tetragonal Al1 Cu1 Mo2 (P4/mmm, #123), fixed Ti₂CuAl cell | EAM (force field) (remark: doubtful: it relaxed to a cell whose proportions differ from the given one's by over 8%) | lowest optical phonon at the zone centre (negative if imaginary): 127.2 cm⁻¹
orthorhombic Ge1 O5 Sc2 (Cmc2₁, #36) | DFT-r2SCAN | lowest optical phonon at the zone centre (negative if imaginary): 74.32 cm⁻¹
trigonal Al3 As6 Ga2 In1 (P3m1, #156), (0001) plane strained biaxially by +4.5%, remaining dimensions unchanged | DFT-PBEsol (remark: without LO-TO splitting) | highest zone-center phonon frequency: 347 cm⁻¹
tetragonal In1 Ti1 (P4/mmm, #123) | DFT-r2SCAN | resistivity from phonons at 300 K (in the basal plane): 13.11 μΩ cm | resistivity from phonons at 300 K (along c): 30.03 μΩ cm | electron-phonon coupling constant λ: 0.246 | electrons' mean free path at 300 K: 8.031 nm
monoclinic Pb2 Se4 Sn1 Zn1 (Pm, #6) | MACE-MPA-0 (machine-learned potential) | formation energy: -0.46 eV per atom
cubic Cu1 Pt1 Sc1 Sn1 (F-43m, #216) | DFT-r2SCAN | formation energy: -0.71 eV per atom
monoclinic Hf2 La2 O7 (C2/m, #12) | DFT-PBEsol | volume: 17.8 Å³ per atom
tetragonal Au2 Mo1 Ni1 (P4mm, #99) | DFT-HSE06 | calculated band gap: 0.00 eV